DFT results

Compound & Space group & Theory & Atomic volume [Å3/atom] \\
\hline
ZrPtP2F2 & Pm & rev-vdW-DF2 & 18.6 \\
ordered Mg$_{0.25}$Hg$_{0.75}$Te & I$\bar{4}$2m & PBE & 36.7 \\